First-principles data

Calculations on the (010) surface of Al2PSb (Cm) (8.3 Å film) with DFT-PBE yield an electron affinity (EA) of 4.2 eV.